Ni8Zr5Ti3 (space group I4/mmm) / SevenNet-l3i5 (machine-learned potential) / elastic stiffness c44 17.90 GPa / max. Γ phonon freq. (computed cell) 227.6 cm^-1 / ΔE_mix vs. I4/mmm NiTi and I4/mmm NiZr 34.48 meV atom⁻¹ / Poisson's ratio ν_H in the Hill approximation 0.431 / longitudinal sound speed in the polycrystalline material 4.711 km/s / v_t (polycrystal) 1.640 km/s
LiGeBiTe3 (space group P3m1), substitutional Sb impurity at the Bi site, on 1 of 4 sublattice sites / TASK / calculated largest energy gap near the Fermi level 1.369 eV / calculated energy gap between occupied and unoccupied states 1.369 eV
PtNi2Sn4 (space group R-3m), neutral Pt on the Sn site (10-fold site), 28-atom supercell / GGA-PBEsol / DOS near E_F (about ±0.4 eV) 0.431 states/eV per atom
cubic Zn3N2, substitutional Li impurity at the Zn site, on 1 of 24 sublattice sites / r2SCAN+D3(BJ) / ΔE_sub -0.45 eV